Simulation summary

Formula	Symmetry	Method	Result
NiMo	P21/m, #11	r2SCAN	plasma frequency 5.58 eV; rms Fermi velocity 4.16 ×10⁵ m/s; resistivity times mean free path 7.54 ×10⁻¹⁶ Ω m²; lowest plasma frequency 3.99 eV; highest plasma frequency 7.14 eV; resistivity times mean free path along best axis 5.35 ×10⁻¹⁶ Ω m²
Ti3Se	I-4, #82	r2SCAN	plasma frequency 1.48 eV; rms Fermi velocity 1.36 ×10⁵ m/s; resistivity times mean free path 32.8 ×10⁻¹⁶ Ω m²; lowest plasma frequency 1.22 eV; highest plasma frequency 1.59 eV; resistivity times mean free path along best axis 29.0 ×10⁻¹⁶ Ω m²
Au2PtCa3	Cmmm, #65	r2SCAN	plasma frequency 5.65 eV; rms Fermi velocity 6.95 ×10⁵ m/s; resistivity times mean free path 11.8 ×10⁻¹⁶ Ω m²; lowest plasma frequency 5.58 eV; highest plasma frequency 5.74 eV; resistivity times mean free path along best axis 11.1 ×10⁻¹⁶ Ω m²
Nb15Mo	Cmmm	r2SCAN	plasma frequency 6.97 eV; rms Fermi velocity 5.05 ×10⁵ m/s; resistivity times mean free path 5.55 ×10⁻¹⁶ Ω m²; lowest plasma frequency 6.40 eV; highest plasma frequency 7.90 eV; resistivity times mean free path along best axis 4.34 ×10⁻¹⁶ Ω m²
Au4PdSc5	P4/mmm, #123	r2SCAN	plasma frequency 5.40 eV; rms Fermi velocity 5.99 ×10⁵ m/s; resistivity times mean free path 10.5 ×10⁻¹⁶ Ω m²; lowest plasma frequency 4.87 eV; highest plasma frequency 5.64 eV; resistivity times mean free path along best axis 9.52 ×10⁻¹⁶ Ω m²
Ga3Ag3Y	P21/m, #11	r2SCAN	plasma frequency 3.72 eV; rms Fermi velocity 5.49 ×10⁵ m/s; resistivity times mean free path 21.0 ×10⁻¹⁶ Ω m²; lowest plasma frequency 2.87 eV; highest plasma frequency 4.23 eV; resistivity times mean free path along best axis 16.8 ×10⁻¹⁶ Ω m²
Fe5Si3	Pbam, #55	r2SCAN	plasma frequency 1.87 eV; rms Fermi velocity 1.67 ×10⁵ m/s; resistivity times mean free path 25.5 ×10⁻¹⁶ Ω m²; lowest plasma frequency 1.47 eV; highest plasma frequency 2.44 eV; resistivity times mean free path along best axis 15.6 ×10⁻¹⁶ Ω m²
anti-ReO3-type Na3N	-	r2SCAN+rVV10	plasma frequency 0.56 eV; rms Fermi velocity 1.86 ×10⁵ m/s; resistivity times mean free path 422 ×10⁻¹⁶ Ω m²
Al2Ta	Cmcm, #63	r2SCAN	plasma frequency 4.39 eV; rms Fermi velocity 6.59 ×10⁵ m/s; resistivity times mean free path 17.9 ×10⁻¹⁶ Ω m²; lowest plasma frequency 3.55 eV; highest plasma frequency 5.52 eV; resistivity times mean free path along best axis 11.6 ×10⁻¹⁶ Ω m²
Ga9Pd2Dy3	Immm, #71	r2SCAN	plasma frequency 2.79 eV; rms Fermi velocity 5.59 ×10⁵ m/s; resistivity times mean free path 38.9 ×10⁻¹⁶ Ω m²; lowest plasma frequency 2.54 eV; highest plasma frequency 3.09 eV; resistivity times mean free path along best axis 32.2 ×10⁻¹⁶ Ω m²
RhYb	Pm-3m, #221	r2SCAN	plasma frequency 4.87 eV; rms Fermi velocity 2.91 ×10⁵ m/s; resistivity times mean free path 10.3 ×10⁻¹⁶ Ω m²; spin polarisation of current 49 %
Co2ScYGe2	P-3m1, #164	r2SCAN	plasma frequency 3.71 eV; rms Fermi velocity 5.02 ×10⁵ m/s; resistivity times mean free path 18.8 ×10⁻¹⁶ Ω m²; lowest plasma frequency 3.12 eV; highest plasma frequency 3.97 eV; resistivity times mean free path along best axis 16.0 ×10⁻¹⁶ Ω m²
IrNi3Fe2	P21/m, #11	r2SCAN	plasma frequency 4.42 eV; rms Fermi velocity 4.37 ×10⁵ m/s; resistivity times mean free path 13.6 ×10⁻¹⁶ Ω m²; lowest plasma frequency 4.24 eV; highest plasma frequency 4.76 eV; resistivity times mean free path along best axis 12.5 ×10⁻¹⁶ Ω m²
AlGaPdNi	P4mm, #99	r2SCAN	plasma frequency 7.30 eV; rms Fermi velocity 8.82 ×10⁵ m/s; resistivity times mean free path 8.26 ×10⁻¹⁶ Ω m²; lowest plasma frequency 7.06 eV; highest plasma frequency 7.42 eV; resistivity times mean free path along best axis 8.00 ×10⁻¹⁶ Ω m²
Zn3Rh	I4/mmm, #139	r2SCAN	plasma frequency 5.74 eV; rms Fermi velocity 7.49 ×10⁵ m/s; resistivity times mean free path 11.4 ×10⁻¹⁶ Ω m²; lowest plasma frequency 5.64 eV; highest plasma frequency 5.93 eV; resistivity times mean free path along best axis 10.3 ×10⁻¹⁶ Ω m²
AlIrRhFe	F-43m, #216	r2SCAN	plasma frequency 4.60 eV; rms Fermi velocity 4.51 ×10⁵ m/s; resistivity times mean free path 16.0 ×10⁻¹⁶ Ω m²; spin polarisation of current 84 %
Zr2Ti	Cmcm	r2SCAN	plasma frequency 3.04 eV; rms Fermi velocity 2.94 ×10⁵ m/s; resistivity times mean free path 17.2 ×10⁻¹⁶ Ω m²; lowest plasma frequency 2.31 eV; highest plasma frequency 3.39 eV; resistivity times mean free path along best axis 13.7 ×10⁻¹⁶ Ω m²
ScCuSi	P21/m	r2SCAN	plasma frequency 1.41 eV; rms Fermi velocity 3.02 ×10⁵ m/s; resistivity times mean free path 80.9 ×10⁻¹⁶ Ω m²; lowest plasma frequency 0.99 eV; highest plasma frequency 1.82 eV; resistivity times mean free path along best axis 52.7 ×10⁻¹⁶ Ω m²
Ta2BSb	P63/mmc, #194	r2SCAN	plasma frequency 3.16 eV; rms Fermi velocity 4.77 ×10⁵ m/s; resistivity times mean free path 24.9 ×10⁻¹⁶ Ω m²; lowest plasma frequency 2.84 eV; highest plasma frequency 3.73 eV; resistivity times mean free path along best axis 17.7 ×10⁻¹⁶ Ω m²
Ga2Au2AgY	P-3m1, #164	r2SCAN	plasma frequency 5.88 eV; rms Fermi velocity 7.59 ×10⁵ m/s; resistivity times mean free path 11.4 ×10⁻¹⁶ Ω m²; lowest plasma frequency 5.32 eV; highest plasma frequency 6.15 eV; resistivity times mean free path along best axis 10.9 ×10⁻¹⁶ Ω m²
TaHf3C4	Cmmm, #65	r2SCAN	plasma frequency 5.53 eV; rms Fermi velocity 8.93 ×10⁵ m/s; resistivity times mean free path 14.6 ×10⁻¹⁶ Ω m²; lowest plasma frequency 5.46 eV; highest plasma frequency 5.58 eV; resistivity times mean free path along best axis 14.4 ×10⁻¹⁶ Ω m²
Ni15Fe2Y2	R-3m, #166	r2SCAN	plasma frequency 3.22 eV; rms Fermi velocity 2.26 ×10⁵ m/s; resistivity times mean free path 15.0 ×10⁻¹⁶ Ω m²; lowest plasma frequency 3.19 eV; highest plasma frequency 3.30 eV; resistivity times mean free path along best axis 12.7 ×10⁻¹⁶ Ω m²
NbVGa2	P4/mmm	r2SCAN	plasma frequency 4.38 eV; rms Fermi velocity 5.12 ×10⁵ m/s; resistivity times mean free path 14.0 ×10⁻¹⁶ Ω m²; lowest plasma frequency 3.53 eV; highest plasma frequency 5.71 eV; resistivity times mean free path along best axis 8.58 ×10⁻¹⁶ Ω m²
YbPrSe3	Cmcm, #63	r2SCAN+rVV10	plasma frequency 0.62 eV; rms Fermi velocity 1.37 ×10⁵ m/s; resistivity times mean free path 252 ×10⁻¹⁶ Ω m²; lowest plasma frequency 0.46 eV; highest plasma frequency 0.77 eV; resistivity times mean free path along best axis 193 ×10⁻¹⁶ Ω m²